PBEsol gives LiGaSe₂ [I-42d, tetragonal] an enthalpy of formation of -0.88 eV/atom.
PET-OMAD-S (machine-learned potential) gives Li7Zn [P-6m2] an enthalpy of formation of -0.03 eV/atom.
PBE+SOC predicts that AuAgIn [F-43m, cubic] (remark: doubtful: it includes the strain energy of another functional's geometry) has an enthalpy of formation of -0.07 eV/atom.
MS2 predicts that HfGeO₄ [Cmmm, orthorhombic] has an enthalpy of formation of -2.68 eV/atom.